Simulation summary

## cyclo[CH(SiI2)CHCHCHCH] adsorbed on Si-terminated ZrSi2(021) (axes c < a < b)
rev-vdW-DF2 results
remark: some starts fell apart, so it may be short-lived
net Bader charge on the adsorbate: -1.22 e
work function change on adsorption (one adsorbate per 0.92 nm²): -0.53 eV
highest harmonic wavenumber of the adsorbate: 3121 cm-1

## the aqueous oxidation of the Si-Si bond of Si(OH)3-SiH3 (a cluster model of silicon) by H2O2 with NH3, 3 further explicit waters, etchant at 1 mol/L, its parts already together, multistep oxidation
LC-ωPBE-D3(BJ)/SMD//B3LYP-D4 results
remark: this method missed its lab check
Gibbs energy barrier at 25 °C (largest rise from the reactants or any minimum reached first): 77.9 kJ/mol
log10 of the Eyring rate per bond in s⁻¹ (25 °C, 1 mol/L of preassociated etchant): -0.9

## vanadium on Hf's site in free-standing monolayer 1T-HfS2
hybrid DFT (HSE06) results
remark: the spin is unsure; such sites, shapes and spins missed their lab check
net spin moment (charge +1): 2 μB

## Os<sub>2</sub>B<sub>3</sub> (P6<sub>3</sub>/mmc, hexagonal), r2SCAN structure
DFT-PBEsol results
product ρλ of resistivity and mean free path (constant mean free path, along a): 12.6 ×10⁻¹⁶ Ω m²
product ρλ of resistivity and mean free path (constant mean free path, along c): 25.8 ×10⁻¹⁶ Ω m²
product ρλ of resistivity and mean free path (constant mean free path, from the conductivity's mean over directions): 15.2 ×10⁻¹⁶ Ω m²

## reaction CoH(tmeda)Cl* + H* → Co(tmeda)Cl* + H2* on Al/Co-terminated CoAl(110), tmeda: tetramethylethylenediamine
harmonic transition-state theory on optB88-vdW//rev-vdW-DF2 results
remark: the same calculation in rev-vdW-DF2 missed its lab check on barriers; the program warned about an electronic state
log10 of the forward rate constant in s⁻¹ (200 °C, per site at unit coverages): -4.6
log10 of the forward rate constant in s⁻¹ (300 °C, per site at unit coverages): -1.4
log10 of the forward rate constant in s⁻¹ (400 °C, per site at unit coverages): 0.9

## F_i defect in amorphous In-Ga-Zn oxide, cation ratio In:Ga:Zn = 1:2:1, at a site where it rests at charge -1 as a fluoride ion, with F bonded to Ga at 1.94 Å, Ga at 2.03 Å, Fermi level at the conduction band minimum, against ½F2
hybrid DFT (HSE06) results
remark: a learned potential made the glass; not checked against measurements; one site in one model
formation energy (charge -1): -3.68 eV

## Al:HfO<sub>2</sub> in the antipolar Pbca phase, 12.5 cation% Al, with compensating V_O on 3.12% of O sites, stress-free, one quasi-random Hf28Al4O62 cell
DFT (r2SCAN) results
remark: not checked against measurements
shortest edge of the pseudocubic cell: 4.976 Å
middle edge of the pseudocubic cell: 5.033 Å
longest edge of the pseudocubic cell: 5.170 Å

## Au-rich antiphase boundary on (1 1 1) with displacement vector 1/2[1 0 0] in fluorite AuAl2
DFT-PBEsol results
remark: not checked against measurements
antiphase boundary energy (at the chemical potential of elemental Al): 0.724 J/m²

## amorphous InGaZnO_x (In/Ga/Zn molar ratio 2/1/2), O atom (bonded to 1 In and 3 Zn; 3.27 Å from the defect) at an O vacancy (charge 0; the missing O was bonded to 1 In, 1 Ga and 2 Zn; nearest metals Zn at 1.6 Å, Ga at 1.8 Å, Zn at 1.8 Å, In at 2.9 Å and Zn at 3.4 Å)
LAK on r²SCAN geometries results
remark: such values missed their lab check; a learned potential made the glass
quadrupole coupling C_Q of ¹⁷O: -1.72 MHz

## reaction MoOF4(g) + 3 CO(g) → Mo(s) + 2 CF2O(g) + CO2(g)
RPBE//rev-vdW-DF2 results
remark: this method missed its lab check, putting depositions too far uphill
electronic reaction energy: 1.11 eV
reaction free energy with each gas at 1 bar (200 °C): 2.19 eV
reaction free energy with each gas at 1 bar (300 °C): 2.38 eV
reaction free energy with each gas at 1 bar (400 °C): 2.57 eV

## transition state for C diffusion into Ni/Si-terminated NiSi(111), axes b < a < c, 1.3 C atoms/nm², between its most stable site up to 2.15 Å deep and that 2.15 to 4.3 Å deep
rev-vdW-DF2 results
vibrational frequency of C in the fixed host (lower of two modes across the path): 565 cm⁻¹
vibrational frequency of C in the fixed host (higher of two modes across the path): 716 cm⁻¹

## Ti(NH)I4* dissociation into TiI4* and NH* on the N/Ti-terminated TiN(100) surface
RPBE//rev-vdW-DF2 results
remark: this method puts whole depositions too far uphill; an adsorbed state has a lower form, perhaps behind a barrier
reaction energy (each species adsorbed separately): 1.47 eV

## InP, Sb on the In site
r²SCAN+rVV10 with HSE06 band edges results
transition level above valence band (+2/+1): 0.72 eV
transition level below conduction band (+2/+1): 0.69 eV
transition level above valence band (+1/0): 1.15 eV
transition level below conduction band (+1/0): 0.27 eV

## amorphous InGaZnO<sub>4</sub> generated with a cooling rate of 3 K/ps, O atom (bonded to 2 In, 1 Ga and 1 Zn at 1.90 to 2.27 Å) (the higher in coupling of 2 such), defect-free, quenched sample 8
DFT (r2SCAN) results
remark: such values missed their lab check; a learned potential made the glass
quadrupole coupling C_Q of ¹⁷O: -1.41 MHz
field-gradient asymmetry η: 0.47

## NaCl-type AlN with 12.5% Mg and 12.5% Sn substitution on the cation sublattice, stress-free, one quasi-random Al36Mg6Sn6N48 cell
DFT-PBEsol results
remark: not checked against measurements
lattice constant a: 4.162 Å

## short-circuited SrRuO<sub>3</sub>/BaTiO<sub>3</sub>/SrRuO<sub>3</sub> (001) capacitor with a tetragonal P4mm film and SrO-terminated electrodes, 17 cation planes thick, ending in TiO2, cubic perovskite SrRuO3 strained to fit the film, abrupt single-domain model, with Zr in place of all the outermost cations at its top interface, polarized away from the top interface, planes counted from the interface that the polarization points away from
r²SCAN+rVV10 results
remark: not checked against measurements
density of states at the Fermi level in cation plane 13: 0.00033 per eV per cation
density of states at the Fermi level in cation plane 14: 3.1e-05 per eV per cation
density of states at the Fermi level in cation plane 15: 0.0047 per eV per cation
density of states at the Fermi level in cation plane 16: 0.0012 per eV per cation
density of states at the Fermi level in cation plane 17: 0.071 per eV per cation

## bare monoclinic HfO2(-111), Cl atom (bonded to Zr, and to 2 Hf of the surface) of intact adsorbed ZrCl4, coverage 0.76 per nm²
HSE06 ΔSCF on r²SCAN+rVV10 geometries results
remark: its lab check passed, but had no case like this; partly dissociated, with a bond stretched by over 18%
core-level Cl 2p3/2 binding energy (from the vacuum level of the adsorbate-free surface, calibrated to one measured line): 203.77 eV

## gas-phase dissociative electron attachment e⁻ + Ge(NHMe)(NEtMe) → Ge(NEtMe)⁻ + NHMe
B2GP-PLYP-D3(BJ)//ωB97X-D3(BJ) results
remark: not checked against measurements; a ground state's spin is unsure
thermochemical threshold energy at 0 K: 3.04 eV

## SiHCl<sub>2</sub>_ad → SiHCl_ad + Cl_ad on PtSi (011) (Si-terminated, axes b < a < c)
harmonic transition-state theory on RPBE//rev-vdW-DF2 results
remark: no saddle was found on the path
log10 of the forward rate constant in s⁻¹ (200 °C): 7.0
log10 of the forward rate constant in s⁻¹ (300 °C): 8.1
log10 of the forward rate constant in s⁻¹ (400 °C): 8.9
log10 of the backward rate constant in s⁻¹ (300 °C, per site at unit coverages): 6.4

## 12.5% Si-substituted polar orthorhombic HfO<sub>2</sub> (Pca21) with layer-by-layer dopant filling of adjacent cation planes normal to a, stress-free, Hf28Si4O64 cell
DFT (LDA) results
remark: not checked against measurements
mean optical permittivity: 5.02

## interstitial hydrogen in amorphous indium gallium oxide (In:Ga = 1:1), mean over samples, Fermi level at the conduction band minimum, against ½H2
DFT (r2SCAN) results
remark: a learned potential made the glass; not checked against measurements
formation energy at the most stable site (charge +1): -1.29 eV
formation energy at the most stable site (charge -1, counting only the hydride at -1): 1.01 eV

## gas-phase reaction MnCp(CO)2(CNMe) → MnCp(CO)(CNMe) + CO, CNMe: methyl isocyanide
a collision-limit estimate on r²SCAN-D4//PBE0-D3(BJ) results
remark: not checked against measurements
log10 of an upper bound on the high-pressure rate constant in s⁻¹ (200 °C): -5.7
log10 of an upper bound on the high-pressure rate constant in s⁻¹ (300 °C): -1.2
log10 of an upper bound on the high-pressure rate constant in s⁻¹ (400 °C): 1.9

## pair of neutral Ru and Pd atoms in vacuum, lowest electronic state found, relative to the separate atoms
scalar-relativistic Hartree-Fock results
remark: not checked against measurements
interaction energy (0.8 Å apart): 557.6 eV
interaction energy (0.9 Å apart): 327.8 eV
interaction energy (1 Å apart): 198.5 eV
interaction energy (1.1 Å apart): 122.9 eV
interaction energy (1.2 Å apart): 77.71 eV
interaction energy (1.3 Å apart): 50.31 eV

## Hf<sub>0.5</sub>Zr<sub>0.5</sub>O<sub>2</sub>:Mn (Pca2₁, 6.25% cation-site substitution, 3.12% of O sites vacant for charge balance), stress-free, one quasi-random Hf15Zr15Mn2O62 cell, single domain, axis 1 the long one and 3 along the polarization as counted from fluorite
DFT (LDA) results
remark: not checked against measurements
elastic constant C44: 76 GPa
elastic constant C55: 79 GPa
elastic constant C66: 113 GPa

## interstitial O in amorphous In-Ga-Zn oxide (In:Ga:Zn = 1:4:1), at a site where it rests at charge 0 as a peroxide ion, with O bonded to Ga at 1.92 Å, Ga at 1.95 Å, and O bonded to Ga at 2.03 Å, Zn at 2.06 Å
hybrid DFT (HSE06) results
remark: a learned potential made the glass; not checked against measurements, and a related check on crystals missed; the RPA puts such levels lower in energy; one site in one model
transition level below conduction band (0/-2): 0.97 eV

## hydroxylated α-Al<sub>2</sub>O<sub>3</sub>(0001) (15.3 bridging OH/nm²), Al atom (in C4H10Al; bonded to 2 C, and to 2 O of the surface) of the adsorbed product of the step O-H* + AlEt3 → O-AlEt2* + C2H6, coverage 0.73 per nm²
PBEsol ΔSCF on r²SCAN+rVV10 geometries results
remark: not checked against measurements; the product may have lower forms
core-level Al 2p3/2 binding-energy shift (relative to Al bonded to 3 C in gaseous AlEt3): -1.94 eV

## gas-phase DI process e⁻ + AlH<sub>2</sub>(OH<sub>2</sub>) → 2e⁻ + AlH<sub>2</sub>⁺ + H<sub>2</sub>O
PBE0-D3(BJ)//ωB97X-D3(BJ) results
remark: not checked against measurements
thermochemical threshold energy at 0 K: 7.84 eV

## wurtzite-type Al<sub>0.67</sub>Sc<sub>0.33</sub>N with indium substituted on 16.7% of the cation sites, stress-free, one quasi-random Al24Sc16In8N48 cell
hybrid DFT (HSE06) results
remark: not checked against measurements
lattice constant a: 3.326 Å
lattice constant c: 5.142 Å

## gaseous NsBu2, name: di-sec-butylaminyl radical
ωB97X-D3(BJ) results
highest Hirshfeld spin population on one CH3 group: 0.06
Hirshfeld spin population on each CH2 group: 0.01
Hirshfeld spin population on each CH group: 0.05
Hirshfeld spin population on the N atom: 0.74

## CuAl<sub>2</sub> (I4/mcm, tetragonal), unsupported Ø 0.8 nm nanowire with [100] axial orientation, made, 21 atoms per repeat, as Al14Cu7, 300 K, current along the wire
PBEsol on rescaled r²SCAN geometries results
remark: not checked against measurements
ballistic conductance: 5.00 G₀
ballistic conductance per cross-sectional area: 0.766 ×10¹⁵ S/m²
ratio to the bulk's ballistic conductance per area: 0.803
ratio to the bulk's conductivity (at the same constant relaxation time): 0.594

## the transition state for diffusion of N into the Si-terminated C54-TiSi2(111) surface, axes a < b < c, 1.5 N atoms/nm², between its most stable site on the surface and that up to 2.15 Å deep
rev-vdW-DF2 results
remark: the clean surface is partly reconstructed
vibrational frequency of N in the fixed host (lower of two modes across the path): 381 cm⁻¹
vibrational frequency of N in the fixed host (higher of two modes across the path): 603 cm⁻¹

## amorphous InGaZnO_x (In/Ga/Zn molar ratio 10/1/1), O atom (neighbours In at 2.07 Å (which has 5 O), In at 2.10 Å (6 O), In at 2.13 Å (6 O); 2.88 Å from the defect) at an O vacancy (charge 0; the missing O was bonded to 3 In; nearest metals In at 1.9 Å, In at 2.0 Å, In at 2.3 Å, In at 3.5 Å and In at 3.8 Å)
LAK on r²SCAN geometries results
remark: such values missed their lab check; a learned potential made the glass; it may ionize in a larger cell
quadrupole coupling C_Q of ¹⁷O: 5.37 MHz
field-gradient asymmetry η: 0.24